DFT results

| Crystal | Symmetry | Case | Method | Remark | Result |
|---|---|---|---|---|---|
| cubic perovskite rubidium zinc fluoride | - | Va_Zn^{0}, calculated in a cell of 35 atoms | r2SCAN meta-GGA | - | net magnetic moment of the simulation cell (spin only) 2 μB; maximum site-projected spin moment 0.117 μB |
| ordered W0.5Mo0.5O3 | P4mm | Va_O^{0} (next to 1 W), calculated in a cell of 32 atoms | DFT (PBEsol) | doubtful | net magnetic moment of the simulation cell (spin only) 0.194 μB; maximum site-projected spin moment 0.025 μB |
| yttrium oxychloride | P4/nmm | Va_Y^{0}, calculated in a cell of 24 atoms | SCAN | - | net magnetic moment of the simulation cell (spin only) 3 μB; maximum site-projected spin moment 0.518 μB |
| Ba3AlNbO7 | I4mm | neutral Li interstitial, 24-atom cell | DFT (PBEsol) | doubtful | net magnetic moment of the simulation cell (spin only) 0.123 μB; maximum site-projected spin moment 0.045 μB |
| gamma-germanium nitride | Fd-3m | In_Ge (4-fold site), 8.33% In doping | PBE+D3(BJ) | doubtful: the moment doesn't fit the electron count, so bands are partly filled on this k-mesh | net magnetic moment of the simulation cell (spin only) 0.813 μB; maximum site-projected spin moment 0.043 μB |
| ordered Hf0.75Ti0.25O2 | I-42m | Va_Hf^{0} (8-fold site), calculated in a cell of 24 atoms | r2SCAN meta-GGA | - | net magnetic moment of the simulation cell (spin only) 4 μB; maximum site-projected spin moment 0.402 μB |
| cubic boron nitride | - | O_N, 1 of 27 replaced | PBE+D3 | doubtful | net magnetic moment of the simulation cell (spin only) 0.388 μB; maximum site-projected spin moment 0.011 μB |
| InOBr | Pmmn | S substituting for Br, 12.5% S | PBE+D3(BJ) | - | net magnetic moment of the simulation cell (spin only) 1 μB; maximum site-projected spin moment 0.450 μB |
| hafnium disulfide | - | Va_S^{0} in a sheet, calculated in a cell of 36 atoms | HSE06 hybrid DFT | doubtful | net magnetic moment of the simulation cell (spin only) 0.000 μB |
| ordered Hf0.5Ti0.5O2 | C2/m | Ta_Hf, 1 of 6 replaced | DFT (PBE) | doubtful | net magnetic moment of the simulation cell (spin only) 0.000 μB; maximum site-projected spin moment 0.000 μB |
| 2H-zinc sulfide | - | Al_Zn, 1 of 18 replaced | DFT (PBEsol) | doubtful | net magnetic moment of the simulation cell (spin only) 0.491 μB; maximum site-projected spin moment 0.018 μB |
| Sc5InN6 | P2/m | C_N (site 3 of 4), 1 of 12 replaced | DFT (PBE) | doubtful | net magnetic moment of the simulation cell (spin only) 0.112 μB; maximum site-projected spin moment 0.019 μB |
| ordered ZnS0.5Se0.5 | I-42m | P_S (site 2 of 2), 12.5% P doping | DFT (PBEsol) | doubtful | net magnetic moment of the simulation cell (spin only) 0.333 μB; maximum site-projected spin moment 0.057 μB |
| InGaO3 | Cm | Va_In^{0} (4-fold site), calculated in a cell of 30 atoms | PBE+D3 | - | net magnetic moment of the simulation cell (spin only) 3 μB; maximum site-projected spin moment 0.889 μB |
| CdHgSTe | R3m | Cu_Cd, 1 of 7 replaced | DFT (PBEsol) | doubtful | net magnetic moment of the simulation cell (spin only) 0.220 μB; maximum site-projected spin moment 0.040 μB |
| MgZn2O3 | Cmc21 | Va_Zn^{0} (site 1 of 2), calculated in a cell of 24 atoms | r2SCAN meta-GGA | - | net magnetic moment of the simulation cell (spin only) 2 μB; maximum site-projected spin moment 0.419 μB |